With DFT (PBEsol), we obtain for Al_{Zn} in hexagonal Ba1 Ge2 Y1 Zn2 [#194] (sublattice concentration 1/12) a substitution energy of 0.0 eV. With r²SCAN-L, we obtain for B_{N} in orthorhombic C1 N1 Nb2 [#36] (sublattice concentration 1/8) (remark: doubtful: it includes the strain energy of another functional's geometry) a substitution energy of 3.5 eV. Calculations on Co_{Pd} in tetragonal Pd2 Y3 Zn1 [#123] (sublattice concentration 1/8) with r²SCAN+rVV10 yield a substitution energy of 1.9 eV. Calculations on Pd substituting for Sc in rock-salt ScN [Fm-3m] (1 in 16) with r2SCAN meta-GGA yield a substitution energy of 6.6 eV. With SevenNet-0 (machine-learned potential), we obtain for a vanadium dopant on a zirconium site (8-fold site) in hexagonal Ga3 Zr5 [#193] (sublattice concentration 1/20) a substitution energy of 0.7 eV. Calculations on Cd_{Ru} (site 2 of 2) in 9R-barium ruthenium trioxide (sublattice concentration 1/6) with r2SCAN meta-GGA yield a substitution energy of 1.3 eV. With r2SCAN meta-GGA, we obtain for Ge_{Si} in orthorhombic Pt2 Si1 Y1 [#62] (sublattice concentration 1/8) a substitution energy of 0.6 eV. With r2SCAN meta-GGA, we obtain for W substituting for Zr (next to 4 Hf, 4 Zn and 4 Zr) in HfZr4Zn3 [P4/mmm] (1 in 16) a substitution energy of 1.4 eV. Calculations on Cd_{Sn} in hexagonal Ir1 Sn1 Zr1 [#190] (sublattice concentration 1/12) with HSE06 hybrid DFT (remark: doubtful) yield a substitution energy of 1.2 eV. With MACE-MPA-0 (machine-learned potential), we obtain for Pd substituting for Co (next to 4 Co and 8 Ni) in WCo3Ni4 [I4/mmm] (1 in 12) a substitution energy of 0.0 eV. With PET-OMat-S (machine-learned potential), we obtain for Cd_{In} (14-fold site) in tetragonal Cu2 In2 Pd2 Ti1 Zr1 [#115] (sublattice concentration 1/8) a substitution energy of 0.5 eV. Calculations on O_{N} (next to 6 Ti) in triclinic C2 Hf2 N5 Ti5 [#2] (sublattice concentration 1/10) with DFT (PBEsol) yield a substitution energy of -1.6 eV. Calculations on Si_{C} (site 2 of 2) in monoclinic C2 Li1 O2 [#12] (sublattice concentration 1/20) with DFT (PBEsol) yield a substitution energy of -0.2 eV. Calculations on N_{O} in cubic Ca1 Cu6 O8 [#225] (sublattice concentration 1/32) with WC (remark: doubtful: it includes the strain energy of another functional's geometry) yield a substitution energy of 3.0 eV. Calculations on Bi_{W} in monoclinic zinc tungsten oxide (sublattice concentration 1/8) with r²SCAN+D3(BJ)-ATM (remark: doubtful: it includes the strain energy of another functional's geometry) yield a substitution energy of 8.1 eV. With MS-B86bl, we obtain for Sn_{Al} in orthorhombic Al1 La5 Pd2 [#69] (sublattice concentration 1/4) (remark: doubtful: it includes the strain energy of another functional's geometry) a substitution energy of -1.3 eV.